First-principles data

1. CaZn in Pm$\bar{3}$m: r2SCAN, from the optical spectrum plasma energy of the free electrons 6.32 eV
2. beryllium metaphosphate in Cc: r2SCAN+rVV10 lowest optical vibration at Γ 61 cm⁻¹, highest vibration at Γ, with the longitudinal shift 1359 cm⁻¹
3. niobium diphosphide in C2/m: r²SCAN highest zone-centre line's slope with pressure 4.33 cm⁻¹ per GPa, highest zone-centre line's Grüneisen parameter 1.56, highest Raman-active line's slope with pressure 4.33 cm⁻¹ per GPa, least Grüneisen parameter of a zone-centre line above 50 cm⁻¹ -0.10, bulk modulus under hydrostatic pressure 158 GPa, highest vibration at Γ, without the longitudinal shift 440 cm⁻¹
4. BaMgNi$_{4}$P$_{4}$ in P4/mmm: r²SCAN calculated band gap 0.00 eV
5. TbAgTe2 in P212121: HSE (remark: 4f levels left out) calculated band gap 1.25 eV
6. chalcopyrite lithium aluminum telluride: r2SCAN+rVV10 largest Brillouin figure n⁷p²/ρv 297.7 10⁻⁹ m² s/kg, change of the mean refractive index with pressure 14.48 10⁻³ per GPa, largest stress-optic coefficient 40.8 per TPa, largest acousto-optic figure of merit for longitudinal sound 11.65 10⁻¹⁵ s³/kg
7. Nb$_{2}$Be$_{2}$Ge in P4/mbm: a learned potential, which relaxed it where DFT didn't volume, as a learned potential alone relaxes it 12.99 Å³ per atom, formation energy, as a learned potential alone relaxes it -0.269 eV per atom, energy above rivals, as a learned potential alone relaxes it 157 meV per atom
8. Li2Si7O15 in Aem2: r2SCAN+rVV10 volume 13.2 Å³ per atom
9. ZrNb$_{6}$ in I4/mmm: r²SCAN calculated band gap 0.00 eV [experiment: ZrNb6 (phase not stated): band gap 0 eV (a metal, no gap)]
10. NiAs-type NiTe in P63/mmc: r2SCAN+rVV10, from the Fermi surface mean plasma frequency 5.50 eV
11. TiTcAs2 in Pmc21: r²SCAN plasma energy in r2SCAN 2.66 eV, resistivity at 300 K of a square wire 8 nm wide in r2SCAN 113.0 μΩ cm, phonon-limited resistivity at 77 K by Ziman's formula in r2SCAN 18.52 μΩ cm, rise of the phonon-limited resistivity with temperature at 300 K in r2SCAN 0.363 % per K, Drude lifetime of the electrons at 300 K in r2SCAN 6.2 fs, ratio of the highest to the lowest resistivity by direction 1.47
12. WAl$_{3}$B$_{8}$ in Cmmm: r²SCAN net moment 0.00 μB per atom